Simulation summary

Within HSE06-D3(BJ)//r2SCAN+rVV10, the etch step (*N)2(*NH)SiCl + HCl(g) → (*N)(*NH)SiCl2 + *NH (HCl breaking the Si-N back bond (to *N)) on β-Si3N4(0001) with 6.0 Cl and 6.0 NH per nm² (1.50 nm² cell) (remark: r2SCAN+rVV10 missed its lab check on barriers; a higher saddle may lie on the way; the product is barely a minimum; the saddle covers only a later part of the step; the saddle covers only part of the step; the saddle may be that of another motion) is found to have an energy barrier for the reverse reaction of 0.01 eV.
The etch step (*O)SiF3 + HCl(g) + NH3(g) → *OH + NH3(g) + SiClF3(g) (HCl breaking the last Si-O back bond, with NH3 as the proton's relay; once the site has reacted with 2 HF) on amorphous SiO2 with a surface OH density of 4.1 nm⁻² (initial coordination shell of the reacting Si: 3 F at 1.56, 1.57 and 1.57 Å plus 1 O at 1.60 Å, scissile bond 1.60 Å, supercell area 1.45 nm²) was studied in RPBE//r2SCAN+rVV10 (remark: r2SCAN+rVV10 missed its lab check on barriers; a barrierless path may exist; a higher saddle may lie on the way; one patch of a glass that a learned potential made; one site of one small amorphous model; the product is barely a minimum; the saddle covers only a later part of the step; the saddle covers only part of the step; the surface is metastable, as it has a lower form), where its reverse activation barrier with respect to the adsorbed final state equals 0.01 eV.
an O dangling bond (backed by two Al) near the interface of amorphous Al2O3 on monolayer MoS2 (1.6 Å into the amorphous Al2O3 from interface 1, total charge 0, reaction: O-H + H′2 → O-H′ + HH′) was studied in RPBE (remark: one path at one site in one model; an end point may not be fully relaxed; more than one step, with one saddle converged; not checked against measurements), where its barrier height for the reverse reaction equals 1.48 eV.
Within HSE06+D3(BJ), a terminal O atom attached to only one Hf near the a-HfO2/monolayer WSe2 heterointerface (1.2 Å into the amorphous HfO2 from interface 1, total charge 0, reaction: O-H → bare O + H on a nearby anion) (remark: one path at one site in one model; the atom ends bonded to another, not bare; not checked against measurements) is found to have a barrier height for the reverse reaction of 0.47 eV and a ΔE_rxn of 1.24 eV.
The ligand transfer F* + HBr → Br* + HF, which hands Br to a top Sc atom (originally bonded to 5 F) on ScF3(100) surface at its five-coordinated site (surface area of 1.62 nm² per cell) was studied in ωB97M-V//r2SCAN+rVV10 (remark: r2SCAN+rVV10 missed its lab check on barriers; a higher saddle may lie on the way; a lower path may exist; the saddle covers only a later part of the step; the saddle covers only part of the step; the saddle may be that of another motion), where its reverse barrier height referenced to the adsorbed products equals 0.04 eV.
The reaction O-H* + SiH2(NEt2)2 → O-SiH2(NEt2)* + HNEt2 (first ligand exchange) on hydroxylated anatase TiO2(001) with 4.7×10¹⁴ cm⁻² terminal OH groups (A = 1.28 nm² per surface cell) was studied in RPBE//r2SCAN+rVV10 (remark: r2SCAN+rVV10 missed its lab check on barriers; a barrierless path may exist; a higher saddle may lie on the way; the saddle covers only a later part of the step; the saddle covers only part of the step), where its E_b,rev referenced to the adsorbed products equals 0.21 eV.
an N vacancy near the interface of HfO2 on GaN(0001) (1.5 Å into the GaN from interface 1, the Ga face, (0001), of GaN against HfO2, total charge +1, reaction: the N vacancy + H2 → 2 H on its cations) was studied in HISS (remark: one path at one site in one model; a doubtful saddle; may include a change elsewhere in the stack; no saddle lies above both ends; more than one step, with one saddle converged; the path dips below its end; not checked against measurements), where its barrier height for the reverse reaction equals 2.11 eV.
The etch step (*Ge)GeF3 + HF(g) → *GeH + GeF4(g) (HF breaking the last Ge-Ge back bond; once the site has reacted with 2 F2) on F-terminated Ge(100)-(2×1) (one F per dimer atom) (simulation cell of 1.28 nm²) was studied in RPBE//r2SCAN+rVV10 (remark: r2SCAN+rVV10 missed its lab check on barriers; may include the relief of strain in an etched pit; other bonds change too), where its reverse activation barrier with respect to the adsorbed final state equals 1.90 eV.
The reaction Sb(CH3)3(g) → Sb(CH3)2* + CH3* (dissociative adsorption) at two atoms of one trimer (bare As and bare As) on bare (111)B face of GaAs reconstructed with 2×2 periodicity (A = 1.66 nm² per surface cell) was studied in rev-vdW-DF2//r2SCAN+rVV10 (remark: r2SCAN+rVV10 missed its lab check on barriers; a lower path may exist; other bonds change too), where its activation energy for the back reaction equals 1.32 eV.
Within HISS, an O vacancy near the SiO2/strained-Si0.75Ge0.25(001) interface, strain set by Si (5.7 Å into the amorphous SiO2 from interface 1, total charge 0, reaction: Si-Si + HCl → Si-Cl + H-Si) (remark: one path at one site in one model; an end point may not be fully relaxed; may include a change elsewhere in the stack; more than one step, with one saddle converged; not checked against measurements) is found to have a barrier height for the reverse reaction of 3.13 eV.
Within HSE06-D3(BJ)//r2SCAN+rVV10, the etch step *Al + *OH + HF(g) + HF(g) → *Al-F + HF(g) + H2O(g) (HF turning OH into H2O, with a second HF as the proton's relay) on hydroxylated α-Al2O3(1-102) with 4.1 μ1-OH and 4.1 μ-OH per nm² (simulation cell of 1.22 nm²) (remark: not checked against measurements; a higher saddle may lie on the way; a lower path may exist; the saddle covers only a later part of the step; the saddle covers only part of the step) is found to have a reverse activation barrier with respect to the adsorbed final state of 1.37 eV.
The etch step *AsH + HF(g) → F (on 1 In) + *AsH-H (HF splitting its H-F bond; once the site has reacted with 1 HF) on bare InAs(110) (1.57 nm² cell) was studied in r2SCAN+rVV10 (remark: not checked against measurements; a higher saddle may lie on the way; the product is barely a minimum; the saddle covers only a later part of the step; the saddle covers only part of the step), where its energy barrier for the reverse reaction equals 0.03 eV.
Within DFT-r2SCAN, a regular Hf-O bond near the interface of amorphous HfO2 on amorphous SiO2 (model 2) (0.9 Å into the amorphous HfO2 from interface 1, total charge 0, reaction: among the atoms of Hf-O + H2, a step that breaks Hf-O and H-H and forms Hf-O, Hf-H, Hf-O and O-H) (remark: one path at one site in one model; a more direct path may be much lower; may include a change elsewhere in the stack; the end differs between HSE06 and r2SCAN; not checked against measurements) is found to have a barrier height for the reverse reaction of 0.15 eV.
The etch step *Sn + *OH + HBr(g) → *Sn-Br + H2O(g) (HBr turning OH into H2O) on hydroxylated rutile SnO2(110), with 4.7 terminal OH and 4.7 bridging OH per nm² (1.29 nm² cell) was studied in rev-vdW-DF2//r2SCAN+rVV10 (remark: not checked against measurements; a higher saddle may lie on the way; a lower path may exist; sensitive to the slab's thickness; the saddle covers only a later part of the step; the saddle covers only part of the step), where its reverse activation barrier with respect to the adsorbed final state equals 0.77 eV.
Within DFT-HSE06, an O vacancy in the near-interface region of SiO2 on polar-face 4H-SiC (2.6 Å into the amorphous SiO2 from interface 2, the C face, (000-1), of 4H-SiC against SiO2, total charge 0, reaction: Si-Si + H2O → Si-OH + H-Si) (remark: one path at one site in one model; an end point may not be fully relaxed; the top is that of the reactants' approach, before the bond breaks; the bond breaks after this top; not checked against measurements) is found to have a barrier height for the reverse reaction of 2.85 eV.
Within r2SCAN+rVV10, the reaction N-H* + SiH2(NEt2)2 → N-SiH2(NEt2)* + HNEt2 (first ligand exchange) on NH2-functionalized Si(100)-(2×1) with one NH2/H pair on each dimer, identically oriented throughout the row (in-plane supercell area of 1.18 nm²) (remark: this method missed its lab check on barriers; a higher saddle may lie on the way; crowded by its periodic images; the by-product is still bonded) is found to have a reverse activation barrier E_a,r with respect to the adsorbed products of 0.44 eV.
Within DFT-HSE06, the oxygen vacancy (V_O) close to the interface of indium-terminated InP(001) with Al2O3 (5.8 Å into the amorphous Al2O3 from interface 1, the upper cation-terminated (001) face of InP against Al2O3, total charge +1, reaction: H in the O vacancy → the vacancy + H on a nearby anion) (remark: one path at one site in one model; the products have a lower arrangement; not checked against measurements) is found to have a barrier height for the reverse reaction of 0.16 eV and a ΔE_rxn of 2.12 eV.
Within DFT-r2SCAN, a Si dangling bond (backed by three Si, a centre of the Pb family) near the interface of SiO2 on Si(001) (0.9 Å into the Si from interface 1, total charge 0, reaction: Si-F + H2O → Si-OH + HF) (remark: one path at one site in one model; the products have a lower arrangement; not checked against measurements) is found to have a barrier height for the reverse reaction of 0.82 eV.
an O vacancy near the interface of SiO2 on the polar faces of Al0.25Ga0.75N (1.1 Å into the amorphous SiO2 from interface 2, the N face, (000-1), of Al0.25Ga0.75N against SiO2, total charge 0, reaction: Si-Si + H2O → Si-OH + H-Si) was studied in DFT-r2SCAN (remark: one path at one site in one model; the bonds that change differ from those named; an end point may not be fully relaxed; more than one step, with one saddle converged; the path dips below its end; not checked against measurements), where its barrier height for the reverse reaction equals 1.60 eV.
The reaction GeH4(g) + H* → GeH3* + H2(g) (exchange with a surface group; the molecule's Ge atom gives one of its own H atoms to the leaving group, and takes the surface's) at a surface Sn atom next to Ge on Ge(001)-(2×1):H (A = 2.56 nm² per surface cell) was studied in r2SCAN+rVV10 (remark: not checked against measurements; the path's product lies well above the lowest), where its E_b,rev referenced to the adsorbed products equals 1.37 eV.
Si_2O≡Si dangling bond near the Si(001)/Al2O3 interface (0.6 Å into the Si from interface 2, the lower (001) face of Si against Al2O3, total charge 0, reaction: Si• + HF → Si-F + H) was studied in DFT-r2SCAN (remark: one path at one site in one model; the released atom ends up bonded, not free; an end point may not be fully relaxed; more than one step, with one saddle converged; not checked against measurements), where its barrier height for the reverse reaction equals 1.87 eV.
Within RPBE, a near-interface Ge dangling bond backed by three O, GeO2 on Ge(001) (3.7 Å into the amorphous GeO2 from interface 2, total charge 0, reaction: Ge-H + NH3 → Ge-NH2 + H2) (remark: one path at one site in one model; the bonds that change differ from those named; more than one step, with one saddle converged; the products have a lower arrangement; not checked against measurements) is found to have a barrier height for the reverse reaction of 1.11 eV.
Within RPBE, near-interface O vacancy in SiO2/GaN(1-100) (0.7 Å into the amorphous SiO2 from interface 1, total charge 0, reaction: the O vacancy + H2 → 2 H on its cations) (remark: one path at one site in one model; an end point may not be fully relaxed; more than one step, with one saddle converged; the path dips below its end; the end differs between HSE06 and r2SCAN; not checked against measurements) is found to have a barrier height for the reverse reaction of 0.52 eV.
Within HSE06-D3(BJ)//r2SCAN+rVV10, the reaction NH2* + HCOOH → O2CH* + NH3 (surface group's replacement) on GaN(10-10) passivated with one NH2 group per top-layer Ga and one H atom per top-layer N (in-plane supercell area of 0.99 nm²) (remark: not checked against measurements; a barrierless path may exist; a higher saddle may lie on the way; the saddle covers only a later part of the step; the saddle covers only part of the step) is found to have a reverse activation barrier E_a,r with respect to the adsorbed products of 0.67 eV.